According to HSE06, N on O's site near the interface of amorphous Al2O3 on amorphous InGa3Zn2O8 (5.2 Å into the amorphous Al2O3 from interface 1, at a site bonded to 4 Al) (remark: one site in one model; shallow levels aren't counted; includes a wider rearrangement of the stack; a more oxidized form may be more stable) has an equilibrium charge state for EF = E_VBM of a-InGa3Zn2O8 of 5 e and a stable charge state at the CBM of amorphous InGa3Zn2O8 of -1 e.

According to PBEsol on HSE06 geometries, the (Zn_Ga + N_O) complex in β-Ga2O3 (C2/m) (charge +2, spin 1, on the Ga site with 4 O at a mean 1.84 Å and the O site with 3 Ga at a mean 1.91 Å, about C1 symmetry, nucleus: Ga with 4 O at 1.78 to 2.05 Å, 2.77 Å from the atom with the most spin) (remark: the ground state is unsure; the isotropic part lacks core polarization) has an A_iso(⁶⁹Ga) of 47.9 MHz and a dipolar hyperfine coupling T(⁶⁹Ga) (A∥ = A_iso + 2T) of 6.38 MHz.

At the rev-vdW-DF2 level, HCOOH* → COOH* + H* on Mo(110) precovered with 5.3 I/nm² (in-plane cell area 1.12 nm²) (remark: this method missed its lab check on clean surfaces' barriers; the barrier may be too high, as the path starts above the reactants' lowest state; the layer rearranges into a higher form than its reference, and a lower one may exist; any barrier to entering the layer is left out) shows an apparent activation barrier, referenced to the gas-phase reactant of -0.49 eV.

At the LAK ΔSCF on r²SCAN geometries level, a Zn atom (with a share of the trapped electrons; neighbours O at 1.97, 2.03 and 2.10 Å; nearest metal Zn at 2.56 Å; 1.56 Å from the defect) at an O vacancy (charge 0; the missing O was bonded to 4 Zn; nearest metals Zn at 1.6 Å, Zn at 1.7 Å, Zn at 1.8 Å, Zn at 2.5 Å and In at 3.0 Å) in amorphous In-Zn oxide (In:Zn = 1:5) (remark: not checked against measurements; a learned potential made the glass; it may ionize in a larger cell) shows a Zn 2p core-level shift (CLS) from the mean Zn binding energy in the pristine film of 0.00 eV.